Computed values

When Ti2O (Pnnm, orthorhombic) (using the Zr2O cell parameters) is calculated with SCAN+rVV10, the DOS within ~0.2 eV of EF is 0.581 states/eV per atom. When Nb4ZnSnC2 (P-6m2, hexagonal) is calculated with DFT-PBEsol, the DOS within ~0.2 eV of EF is 0.498 states/eV per atom, the polycrystalline shear modulus in the Voigt-Reuss-Hill approximation is 97.03 GPa, the isotropic Young's modulus in the Voigt–Reuss–Hill (VRH) scheme is 245.3 GPa, the elastic modulus C11 is 308.9 GPa, the elastic modulus C12 is 104.1 GPa and the elastic modulus C13 is 118.9 GPa. We ran Stillinger-Weber (force field) on ordered Hg0.2Zn0.8Te (R3m, rhombohedral) (uniaxial ε_[1-100] = +3%, ε⊥ = 0) (remark: without LO-TO splitting) and found that its maximum zone-center phonon frequency (no LO-TO splitting) is 268 1/cm. When Rb2KTcO4 (I-4, tetragonal) is calculated with revPBE0, the calculated lowest direct band-gap energy E_dir is 3.203 eV. When ZrSn2S3Se3 (P3m1, trigonal) is calculated with EV93, the reciprocal of the direction-averaged inverse hole effective mass is 0.374 mₑ. We ran PET-MAD-S 1.6 (machine-learned potential) on Ti3TaMoAl (I4/mmm) and found that its formation enthalpy is -0.15 eV atom⁻¹. When In2Ga2AlP5 (I-4m2, tetragonal) is calculated with DFT-r2SCAN (remark: without LO-TO splitting), the maximum zone-center phonon frequency (no LO-TO splitting) is 440 1/cm. As measured, unstrained V2O3 (R-3c) has an ordered moment of 1.2 μB (for V). When corundum V2O3 (-1% biaxial strain parallel to (11-20)) is calculated with optB88-vdW, the DOS within ~0.2 eV of EF is 0.309 states/eV per atom, the electron spin polarization in an energy window around EF is 37.20 % and the highest spin magnetic moment among all atomic sites is 1.017 μ_B.